compound & symmetry & system & method & remark & result \\
\hline
Ti4MoBi & C2/m & (100) surface, 14.3 Å film & PBEsol & - & electronic density of states near the Fermi level (within about 0.2 eV) 1.125 states/eV per atom \\
InSe & - & (001) film, about 9 Å thick, with Pb for the outermost In & LDA+SOC & - & electronic density of states near the Fermi level (within about 0.2 eV) 0.424 states/eV per atom \\
SrHgPb & P63mc & - & rev-vdW-DF2 & doubtful & electronic density of states near the Fermi level (within about 0.2 eV) 0.255 states/eV per atom \\
InSn$_3$Se$_4$ & No. 123 & - & r2SCAN & - & electronic density of states near the Fermi level (within about 0.2 eV) 0.187 states/eV per atom \\
(110) ZrCd surface & No. 129 & thickness t = 8.7 Å & HISS & - & electronic density of states near the Fermi level (within about 0.2 eV) 0.588 states/eV per atom \\
(111) Fe surface & No. 225 & thickness t = 11.8 Å & rMS-RPBEl & - & electronic density of states near the Fermi level (within about 0.2 eV) 1.113 states/eV per atom; electron spin polarization in an energy window around E$_F$ -70.60 %; largest atomic spin magnetic moment 2.892 μB \\
(100) K$_2$NaCdF$_6$ surface & No. 87 & thickness t = 12.0 Å & HISS & doubtful: the average over energy may be far from the value at the Fermi level itself, and can even change the other way & electronic density of states near the Fermi level (within about 0.2 eV) 0.798 states/eV per atom \\
(110) MnFe$_5$Ni$_4$ surface & No. 99 & thickness t = 6.9 Å & HSE06 & doubtful: the run may have ended in a false, metastable or unconverged electronic or spin state & electronic density of states near the Fermi level (within about 0.2 eV) 0.302 states/eV per atom; electron spin polarization in an energy window around E$_F$ -40.28 % \\